Calculated properties

## keatite (silica) [P43212, No. 96], +1.5% uniaxial strain along [001], other dimensions held
DFT (PBEsol) results
mean distance to the closest neighbouring atom: 1.618 angstrom
d_min(O–first shell): 1.614 angstrom
first-shell O bond distance (max.): 1.626 angstrom

## trigonal LiCaLuF6 [P3, No. 143], +1.6% uniaxial strain along [1-100], other dimensions held
r2SCAN meta-GGA results
mean distance to the closest neighbouring atom: 2.183 angstrom
d_min(Li–first shell): 2.109 angstrom
first-shell Li bond distance (max.): 2.252 angstrom